Simulation summary

CdAlGaS4 (space group I-4), (110)-plane biaxial strain: -3%; MACE-MPA-0 (machine-learned potential); E(ε) − E(0) 11.00 meV per atom; mean biaxial stress (tension positive) -2.553 GPa
HgGa2S4 (space group Ama2), +2.4% biaxial strain in the (001) plane, other dimensions held; DFT-PBEsol; E(ε) − E(0) 5.847 meV per atom; mean biaxial stress (tension positive) 1.797 GPa
BaSrZr2O6 (space group Imm2), ε = +2.4% along [001], all other strain components zero; rigid-ion Morse (force field); E(ε) − E(0) 7.441 meV per atom; uniaxial stress (tension positive) 6.672 GPa
rock-salt LiCl (space group Fm-3m), +1.6% biaxial strain in the (110) plane; DFT-PBE; E(ε) − E(0) 1.840 meV per atom; mean biaxial stress (tension positive) 1.058 GPa
LaTeCl (space group P4/nmm), under uniaxial strain of -3.6% in the [110] direction; DFT-PBEsol; E(ε) − E(0) 12.93 meV per atom; uniaxial stress (tension positive) -4.326 GPa
K5AgS3 (space group P-62m), +3% biaxial strain in the (0001) plane; DFT (LDA); E(ε) − E(0) 11.37 meV per atom; mean biaxial stress (tension positive) 1.873 GPa
MnFeNi2 (space group Pmmm), +2.4% shear strain between [010] and [001]; PET-OMat-S (machine-learned potential) (remark: not the ground state; doubtful: it relaxed to a cell whose proportions differ from the given one's by over 8%); E(ε) − E(0) 2.227 meV per atom; shear component of the stress tensor 2.512 GPa
InGa5N6 (space group Cm), -1% biaxial strain in the (001) plane; PET-OMat-S (machine-learned potential); E(ε) − E(0) 2.426 meV per atom; mean biaxial stress (tension positive) -3.136 GPa
ordered Mg0.2Zn0.8S (space group R3m), +1.5% biaxial strain in (0001), no Poisson relaxation; DFT-PBE; E(ε) − E(0) 4.011 meV per atom; mean biaxial stress (tension positive) 2.209 GPa
GaB5N5P (space group P3m1), (0001)-plane biaxial strain: +2.4%; PET-OMat-S (machine-learned potential); E(ε) − E(0) 14.31 meV per atom; mean biaxial stress (tension positive) 11.75 GPa
ordered Hf0.5Ti0.5O2 (space group P-421m), (001)-plane biaxial strain: +1.2%; DFT-PBEsol; E(ε) − E(0) 3.625 meV per atom; mean biaxial stress (tension positive) 4.162 GPa
ordered InP0.5As0.5 (space group P-4m2), (001)-plane biaxial strain: +2.4%; GFN1-xTB (tight binding); E(ε) − E(0) 5.715 meV per atom; mean biaxial stress (tension positive) 1.396 GPa
Li2Zn2PAs (space group R3m), +3.6% biaxial strain in (0001), no Poisson relaxation; CHGNet 0.3.0 (machine-learned potential); E(ε) − E(0) 13.11 meV per atom; mean biaxial stress (tension positive) 2.952 GPa
Cd5SSe2Te2 (space group R3m), under uniaxial strain of +0.5% in the [0001] direction; DFT-PBE; E(ε) − E(0) 0.094 meV per atom; uniaxial stress (tension positive) 0.267 GPa
RuPt (space group R-3m), -0.5% biaxial strain in the (0001) plane; PET-MAD-S 1.6 (machine-learned potential); E(ε) − E(0) 1.251 meV per atom; mean biaxial stress (tension positive) -2.828 GPa
TiTaGe2Si2 (space group F222), -0.8% biaxial strain in the (001) plane; MACE-MPA-0 (machine-learned potential); E(ε) − E(0) 2.150 meV per atom; mean biaxial stress (tension positive) -2.854 GPa
ZrV4N5 (space group Immm), under uniaxial strain of +2.4% in the [100] direction; DFT-PBEsol (remark: doubtful); E(ε) − E(0) 6.178 meV per atom
W2MoO9 (space group Cmmm), (001)-plane biaxial strain: +2%; DFT-PBEsol; E(ε) − E(0) 15.88 meV per atom; mean biaxial stress (tension positive) 8.526 GPa
cubic Laves phase yttrium dialuminide, +1.5% biaxial strain in (001), no Poisson relaxation; PET-OMAD-S (machine-learned potential); E(ε) − E(0) 5.049 meV per atom; mean biaxial stress (tension positive) 2.659 GPa
TaNb3C2N2 (space group Pmm2), (001)-plane biaxial strain: +1.5%; PET-OMAD-S (machine-learned potential); E(ε) − E(0) 9.374 meV per atom; mean biaxial stress (tension positive) 8.960 GPa
rock-salt cesium iodide, (001)-plane biaxial strain: +1.5%; MACE-MPA-0 (machine-learned potential); E(ε) − E(0) 2.066 meV per atom; mean biaxial stress (tension positive) 0.364 GPa
Nb4AsP3 (space group Pmm2), -0.75% uniaxial strain along [010]; SevenNet-l3i5 (machine-learned potential); E(ε) − E(0) 0.584 meV per atom; uniaxial stress (tension positive) -1.496 GPa
Sc3In2Al3N8 (space group C2/m), shear strain of +3.38% between the [100] and [010] directions; PET-OMat-S (machine-learned potential); E(ε) − E(0) 6.036 meV per atom; shear component of the stress tensor 5.295 GPa
Ir2CoNi5Si8 (space group Pm), under uniaxial strain of +2% in the [010] direction; GFN1-xTB (tight binding) (remark: doubtful: it relaxed to a cell whose proportions differ from the given one's by over 8%); E(ε) − E(0) 1.610 meV per atom; uniaxial stress (tension positive) 1.701 GPa